DFT results

When an O atom (bonded to 1 In, 1 Ga and 2 Zn at 1.93 to 2.19 Å) in amorphous multicomponent oxide with In, Ga and Zn cations in a mole ratio of 1:1:2 (pristine, quenched model 3) is calculated with LAK on r²SCAN geometries (remark: such values missed their lab check; a learned potential made the glass), the ¹⁷O C_Q is 2.33 MHz.

We ran HSE06 on r²SCAN geometries on an O atom (bonded to 3 Ga; 3.45 Å from the defect) at an O vacancy (charge +2; the missing O was bonded to 3 Ga; nearest metals Ga at 2.4 Å, Ga at 2.5 Å, Ga at 2.6 Å, Ga at 3.5 Å and Ga at 3.5 Å) in glassy Ga2O3 (remark: such values missed their lab check; a learned potential made the glass; includes a lasting rearrangement of the glass) and found that its ¹⁷O C_Q is 5.89 MHz.

We ran LAK on r²SCAN geometries on an O atom (bonded to 1 In, 1 Ga and 1 Zn; 2.99 Å from the defect) at interstitial H (charge -1; as H on metal; nearest metals In at 1.7 Å, Zn at 3.2 Å, Ga at 3.4 Å, Ga at 3.7 Å and Zn at 3.8 Å) in reduced-density amorphous InGaZnO4 (ρ = 4.75 g cm⁻³) (remark: such values missed their lab check; a learned potential made the glass; usually not the lowest form at this charge) and found that its ¹⁷O C_Q is -4.31 MHz.

When an O atom (bonded to 3 In; 3.07 Å from the defect) at an O vacancy holding two H (charge 0; as two H on metals; the missing O was bonded to 2 In, 1 Ga and 1 Zn; nearest metals Zn at 1.9 Å, Ga at 2.1 Å, In at 2.5 Å, In at 3.1 Å and In at 3.6 Å) in amorphous In-Ga-Zn oxide (In:Ga:Zn = 3:2:1) is calculated with HSE06 on r²SCAN geometries (remark: such values missed their lab check; a learned potential made the glass), the ¹⁷O C_Q is 4.81 MHz.

When an O atom (bonded to 2 Ga and 2 Zn; 3.67 Å from the defect) at an O vacancy (charge 0; the missing O was bonded to 2 Ga and 2 Zn; nearest metals Zn at 1.7 Å, Ga at 1.8 Å, Ga at 1.8 Å, Zn at 2.6 Å and Zn at 3.1 Å) in a-Ga-Zn-O (cation ratio Ga:Zn = 1:1) is calculated with LAK on r²SCAN geometries (remark: such values missed their lab check; a learned potential made the glass), the ¹⁷O C_Q is -3.08 MHz.

When an O atom (bonded to 3 In and 1 Zn; 2.84 Å from the defect) at an O vacancy (charge +2; the missing O was bonded to 4 In; nearest metals In at 2.3 Å, In at 2.3 Å, In at 2.5 Å, In at 2.6 Å and Ga at 3.7 Å) in amorphous In-Ga-Zn oxide (In:Ga:Zn = 4:1:1) is calculated with LAK on r²SCAN geometries (remark: such values missed their lab check; a learned potential made the glass), the ¹⁷O C_Q is 1.82 MHz.

We ran r²SCAN on an O atom (bonded to 3 In and 1 Zn at 1.97 to 2.18 Å) in amorphous multicomponent oxide with In, Ga and Zn cations in a mole ratio of 5:1:6 (pristine, quenched model 3) (remark: such values missed their lab check; a learned potential made the glass; the sign means little, as η is near 1) and found that its ¹⁷O C_Q is 1.45 MHz and its asymmetry parameter η of the electric field gradient tensor is 1.

We ran LAK on r²SCAN geometries on an O atom (bonded to 4 In; 3.54 Å from the defect) at interstitial H (charge -1; as a hydroxyl; nearest metals In at 2.7 Å, In at 2.7 Å, In at 2.8 Å, In at 3.0 Å and In at 3.1 Å) in glassy In2O3 (remark: such values missed their lab check; a learned potential made the glass; it may ionize in a larger cell; metals trap two of the electrons, and in HSE06 such forms are almost never as stable as charge +1) and found that its ¹⁷O C_Q is 2.16 MHz.